| formula | space group | functional | polycrystalline shear modulus in the Voigt-Reuss-Hill approximation [GPa] | E$_{Hill}$ [GPa] | elastic tensor component C$_{11}$ [GPa] | elastic tensor component C$_{12}$ [GPa] | elastic tensor component C$_{13}$ [GPa] | elastic tensor component C$_{33}$ [GPa] |
|---|---|---|---|---|---|---|---|---|
| TiCrIr6 | P4/mmm | SevenNet-l3i5 (machine-learned potential) | 146.5 | 381.5 | 544.8 | 164.3 | 252.9 | 461.3 |